crystal, symmetry, case, theory, remark, result
electron-attachment-induced fragmentation of vapor-phase CFI₃ into CI₃⁻ and neutral F, -, -, r2SCAN-D4//ωB97X-D3(BJ), not checked against measurements, thermochemical reaction threshold ΔE(0 K) 1.71 eV
InGaZnO₄ in the R3m structure with 11.1% Lu occupancy of the In positions (dopant density 1.4×10²¹ cm⁻³), -, "crystal with Ga and Zn in separate layers, periodic array of neutral dopants, at the undoped r2SCAN lattice, no spin-orbit coupling", TASK on r2SCAN geometries, not checked against measurements, number of mobile carriers per dopant in the bands of the host 0.00
titanium nitride, Fm3̄m, "B in an interstitial position (Bᵢ), another low site, B next to 4 N, 1.84 Å from the nearest ideal N site", r2SCAN+rVV10 on rescaled r2SCAN geometries, not checked against measurements, ΔE without ZPE vs. the lowest-energy r2SCAN site (B next to 3 N and 1 Ti) 0.05 eV
a-SiO₂ (4.1 OH/nm²), -, "inhibitor layer of pinacolborane (bound by HBpin + H* → BC6H12O2* + H2), 1.45 nm² cell, 0.7 molecules per nm²", r2SCAN+rVV10, one patch of a glass that a learned potential made; sensitive to the site; the slab has a lower form; this layer may not form, "fraction of the surface shadowed by the molecules' van der Waals spheres 0.26; maximum gap diameter, d_max 9.6 Å; average elevation of the molecules' outermost atoms above the surface 3.1 Å"